Computed values

compound & functional & remark & result \\
\hline
single Ru adatom on 1 ML pseudomorphic Cu/Ir(111) & r2SCAN+rVV10 & the adatom is metastable, as it's lower once it enters or rearranges the surface; it's partly embedded in the top layer; the added element's arrangement is assumed & minimum adatom–Cu distance in the ground-state adsorption geometry 2.30 Å; adatom height at the lowest-energy site, relative to the outermost atom of the clean surface 0.23 Å; net atomic charge from Bader analysis at the most stable site 0.03 e; size of the adatom's Hirshfeld spin moment at its lowest-energy binding site 0.95 μ_B \\
cobalt adatom on copper (111) & r2SCAN+rVV10 & - & minimum adatom–Cu distance in the ground-state adsorption geometry 2.36 Å; adatom height at the lowest-energy site, relative to the outermost atom of the clean surface 1.82 Å; net atomic charge from Bader analysis at the most stable site 0.21 e; size of the adatom's Hirshfeld spin moment at its lowest-energy binding site 2.11 μ_B; relative energy of the hcp site with respect to the fcc site 0.012 eV \\
one Cu adatom on surface-alloyed W(110) (top-layer atomic ratio Cu:W = 1:3) & r2SCAN+rVV10 & the added element's arrangement is assumed & minimum adatom–Cu distance in the ground-state adsorption geometry 2.33 Å; adatom height at the lowest-energy site, relative to the outermost atom of the clean surface 1.66 Å; net atomic charge from Bader analysis at the most stable site -0.22 e; size of the adatom's Hirshfeld spin moment at its lowest-energy binding site 0.00 μ_B \\
individual ruthenium adatom on a two-monolayer pseudomorphic copper film on Rh(111) & DFT (PBEsol) & the added element's arrangement is assumed & adatom–Cu bond length (shortest) at the lowest-barrier diffusion transition state 2.36 Å; z$_{TS}$ − z$_{top}$(clean) for the lowest-barrier hop 1.59 Å; Bader charge in the transition state (TS) of the easiest hop -0.04 e; magnitude of the Hirshfeld atomic spin population N↑ − N↓ of the adatom at the easiest hop's saddle point 1.96 μ_B \\
one Cu adatom on surface-alloyed Ru(0001) (top-layer atomic ratio Cu:Ru = 1:3) & r2SCAN+rVV10 & the slab's magnetism may be an artefact; the added element's arrangement is assumed & adatom–Cu bond length (shortest) at the lowest-barrier diffusion transition state 2.33 Å; z$_{TS}$ − z$_{top}$(clean) for the lowest-barrier hop 1.79 Å; Bader charge in the transition state (TS) of the easiest hop 0.06 e; magnitude of the Hirshfeld atomic spin population N↑ − N↓ of the adatom at the easiest hop's saddle point 0.00 μ_B \\